Simulation summary

crystal, symmetry, theory, total magnetic moment per atom [μB/atom]
NaLuO2, R-3m, DFT (PBEsol), 0.0